First-principles data

With harmonic transition-state theory on optB88-vdW//rev-vdW-DF2, we obtain for the reaction Rh(C2H4)2(acac)* → Rh(CH3C(O)CHC(CH2)O)(C2H4)2* + H* on Rh(211) precovered with 11.2 H per nm² (1.78 nm² cell, acac: acetylacetonate) (remark: the same calculation in rev-vdW-DF2 missed its lab check on clean surfaces' barriers; may be too fast, as any rise to the separated fragments isn't counted) a log10 of the forward rate constant in s⁻¹ (200 °C) of 8.8, a log10 of the forward rate constant in s⁻¹ (300 °C) of 9.4 and a log10 of the forward rate constant in s⁻¹ (400 °C) of 9.9. Calculations on an O atom (neighbours Ga at 1.85 Å (which has 3 O), Zn at 2.00 Å (4 O), Zn at 2.03 Å (4 O), In at 2.34 Å (6 O); 2.34 Å from the defect) at an O vacancy with one H 3.3 Å away (charge 0; as H on metal; the missing O was bonded to 1 Ga and 3 Zn; the metals nearest to the vacant site are Ga at 1.7 Å, In at 1.9 Å, Zn at 2.2 Å, Ga at 3.3 Å and In at 3.8 Å) in amorphous In-Ga-Zn oxide (In:Ga:Zn = 3:2:1) with r²SCAN (remark: not checked against measurements; a learned potential made the glass; this form is never the stable one in HSE06) yield an isotropic ¹⁷O hyperfine coupling of -48.1 MHz, a principal ¹⁷O hyperfine value (smallest in size) of -31.7 MHz, a principal ¹⁷O hyperfine value (middle in size) of -32.0 MHz and a principal ¹⁷O hyperfine value (largest in size) of -80.5 MHz.